## interface between Ni(111) and Pb-ended PbTiO₃(100) (tetragonal perovskite type)
r²SCAN+rVV10 with HSE06 band edges results
Schottky barrier height for electrons: 1.24 eV

## Fm-3m Al(111) on Fdd2 PtF4(100)
r²SCAN+rVV10 with HSE06 band edges results
remark: this method failed a lab check: a barrier's change between two metals on one substrate
Schottky barrier height for electrons: 1.46 eV
Schottky barrier height for holes: 1.84 eV

## interface between Ta(110) and HfO₂(101) (tetragonal zirconia structure)
r²SCAN+rVV10 with HSE06 band edges results
Schottky barrier height for electrons: 2.00 eV

## fcc Ag(110)/α-AlAsO₄(011̄2) stack, coincidence cell 2
r²SCAN+rVV10 with HSE06 band edges results
remark: this method failed a lab check: a barrier's change between two metals on one substrate
Schottky barrier height for electrons: 2.35 eV
Schottky barrier height for holes: 3.88 eV

## Pd(111) on LiNbO3(11−20) (lithium niobate structure)
r²SCAN+rVV10 with HSE06 band edges results
Schottky barrier height for electrons: 1.37 eV

## C49 ZrSi₂(021)/orthorhombic YCuS₂(100) stack
r²SCAN+rVV10 with HSE06 band edges results
remark: this method failed a lab check: a barrier's change between two metals on one substrate
Schottky barrier height for electrons: 0.649 eV
Schottky barrier height for holes: 2.00 eV

## fcc Pd(100)/rhombohedral Al₆Ge₅(112̄0) stack
r²SCAN+rVV10 with HSE06 band edges results
remark: this method failed a lab check: a barrier's change between two metals on one substrate
Schottky barrier height for electrons: 0.870 eV
Schottky barrier height for holes: -0.0626 eV

## tetragonal ZrS(001)/hexagonal GaS(0001) stack
r²SCAN+rVV10 with HSE06 band edges results
remark: this method failed a lab check: a barrier's change between two metals on one substrate
Schottky barrier height for electrons: 0.160 eV
Schottky barrier height for holes: 2.12 eV

## fcc Au(100)/orthorhombic CaH₂(001) stack, coincidence cell 3
r²SCAN+rVV10 with HSE06 band edges results
remark: this method failed a lab check: a barrier's change between two metals on one substrate
Schottky barrier height for electrons: 1.87 eV
Schottky barrier height for holes: 2.26 eV

## cubic RhSi(100)/tetragonal ZnP₂(001) stack
r²SCAN+rVV10 with HSE06 band edges results
remark: this method failed a lab check: a barrier's change between two metals on one substrate
Schottky barrier height for electrons: 0.936 eV
Schottky barrier height for holes: 1.19 eV

## Im-3m Ta(110) on F-43m BeTe(110)
r²SCAN+rVV10 with HSE06 band edges results
remark: this method failed a lab check: a barrier's change between two metals on one substrate
Schottky barrier height for electrons: 1.30 eV
Schottky barrier height for holes: 1.08 eV

## cubic HoTl(110)/monoclinic As₂Se₃(010) stack
r²SCAN+rVV10 with HSE06 band edges results
remark: this method failed a lab check: a barrier's change between two metals on one substrate; 4f levels left out
Schottky barrier height for electrons: 1.14 eV
Schottky barrier height for holes: 0.827 eV